Simulation summary

At the r2SCAN level, polar orthorhombic (Pca21) Hf₀.₅Zr₀.₅O₂ with N on 9.38% of the anion sites and compensating vacancies on 4.69% of the O sites (fully relaxed, single Hf₁₆Zr₁₆O₅₅N₆ SQS) (remark: not checked against measurements; a more distorted form of the stress-free polar phase is lower) shows a mean optical permittivity of 5.14.
At the PBEsol level, tetragonal (P42/nmc) HfO2 with Al on 3.12% of the cation sites and V on 3.12% of the cation sites (stress-free, one quasi-random Hf30AlVO64 cell) (remark: not checked against measurements; the tetragonal cell is distorted, and is tetragonal only on average) shows a mean optical permittivity of 5.20.
At the r2SCAN+rVV10 level, tetragonal P42/nmc ZrO₂ with Gd and Nb substituting 3.12% and 3.12% of the cations, respectively (fully relaxed, single Zr₃₀GdNbO₆₄ SQS) (remark: not checked against measurements) shows a mean optical permittivity of 5.11.
According to LDA, tetragonal P42/nmc HfO₂ with In and Ta substituting 3.12% and 3.12% of the cations, respectively (fully relaxed, single Hf₃₀InTaO₆₄ SQS) (remark: not checked against measurements; the cell is held, and may deform if free) has a mean optical permittivity of 5.24.
At the LDA level, magnesium-doped tetragonal Hf₀.₅Zr₀.₅O₂ (space group P42/nmc) with Mg on 6.25% of its cation sites and compensating vacancies on 3.12% of its O sites (in-plane cell vectors of the polar phase's (001) plane scaled by -2% biaxial strain, own orientation of lowest energy, one special quasi-random Hf₁₅Zr₁₅Mg₂O₆₂ cell) (remark: not checked against measurements) shows a mean optical permittivity of 5.23.
According to r2SCAN, Hf₀.₅Zr₀.₅O₂:Sr (Pca2₁, 6.25% cation-site substitution, 3.12% of O sites vacant for charge balance) (fully relaxed, single Hf₁₅Zr₁₅Sr₂O₆₂ SQS) (remark: not checked against measurements) has a mean optical permittivity of 4.75.
At the r2SCAN+rVV10 level, calcium-doped tetragonal HfO₂ (space group P42/nmc) with Ca on 6.25% of its cation sites and compensating vacancies on 3.12% of its O sites (in-plane cell vectors of the polar phase's (111) plane scaled by +2% biaxial strain, own orientation of lowest energy, one special quasi-random Hf₃₀Ca₂O₆₂ cell) (remark: not checked against measurements; the tetragonal cell is distorted, and is tetragonal only on average) shows a mean optical permittivity of 4.62.
At the r2SCAN level, tetragonal (P42/nmc) Hf0.5Zr0.5O2 with La on 6.25% of the cation sites, Sc on 6.25% of the cation sites and compensating vacancies on 3.12% of the O sites (stress-free, one quasi-random Hf14Zr14La2Sc2O62 cell) (remark: not checked against measurements; the tetragonal cell is distorted, and is tetragonal only on average) shows a mean optical permittivity of 4.82.
At the r2SCAN level, calcium-doped tetragonal ZrO₂ (space group P42/nmc) with Ca on 6.25% of its cation sites and compensating vacancies on 3.12% of its O sites (in-plane cell vectors of the polar phase's (111) plane scaled by -2% biaxial strain, own orientation of lowest energy, one special quasi-random Zr₃₀Ca₂O₆₂ cell) (remark: not checked against measurements; the tetragonal cell is distorted, and is tetragonal only on average) shows a mean optical permittivity of 4.93.
According to r2SCAN, tetragonal P42/nmc ZrO₂ with La and Mo substituting 6.25% and 3.12% of the cations, respectively (fully relaxed, single Zr₂₉La₂MoO₆₄ SQS) (remark: not checked against measurements) has a mean optical permittivity of 5.09.
According to LDA, polar orthorhombic (Pca21) ZrO2 with Y on 6.25% of the cation sites and Ta on 6.25% of the cation sites (stress-free, one quasi-random Zr28Y2Ta2O64 cell) (remark: not checked against measurements) has a mean optical permittivity of 5.49.
According to PBEsol, tetragonal (P42/nmc) Hf0.5Zr0.5O2 with Sn on 37.5% of the cation sites (stress-free, one quasi-random Sn12Hf10Zr10O64 cell) (remark: not checked against measurements; the cell is held, and may deform if free) has a mean optical permittivity of 5.16.
At the r2SCAN level, tetragonal P42/nmc ZrO₂ with Al and Ta substituting 6.25% and 6.25% of the cations, respectively (in-plane cell vectors of the polar phase's (001) plane scaled by -2% biaxial strain, own orientation of lowest energy, one special quasi-random Zr₂₈Al₂Ta₂O₆₄ cell) (remark: not checked against measurements; the tetragonal cell is distorted, and is tetragonal only on average) shows a mean optical permittivity of 5.00.
According to r2SCAN+rVV10, aluminum-doped tetragonal Hf₀.₅Zr₀.₅O₂ (space group P42/nmc) with Al on 6.25% of its cation sites and compensating vacancies on 1.56% of its O sites (in-plane cell vectors of the polar phase's (111) plane scaled by -3% biaxial strain, own orientation of lowest energy, one special quasi-random Hf₁₅Zr₁₅Al₂O₆₃ cell) (remark: not checked against measurements; the tetragonal cell is distorted, and is tetragonal only on average) has a mean optical permittivity of 4.72.
According to r2SCAN, oxygen-deficient monoclinic ZrO₂ (P21/c) with La at a cation fraction of 12.5%, compensating vacancies at 3.12% of the oxygen positions and plane-by-plane dopant filling of contiguous cation planes normal to the polar cell's b axis (σ = 0, Zr₂₈La₄O₆₂ supercell) (remark: not checked against measurements) has a mean optical permittivity of 4.77.
According to r2SCAN+rVV10, (Al, P) co-doped monoclinic Hf₀.₅Zr₀.₅O₂ (P21/c) with 9.38% Al and 9.38% P on the cation sites (fully relaxed, single Hf₁₃Zr₁₃Al₃P₃O₆₄ SQS) (remark: not checked against measurements) has a mean optical permittivity of 4.40.